Crystal  Space group  Case  Theory  Result
monoclinic ruthenium(VIII) oxide  #15  -3% biaxial strain in the (100) plane  rev-vdW-DF2  energy relative to the unstrained cell 3.637 meV/atom; mean in-plane stress, positive in tension -1.011 GPa
rhombohedral B2Al5P7  #160  -  r2SCAN meta-GGA  volume 18.0 Å³ per atom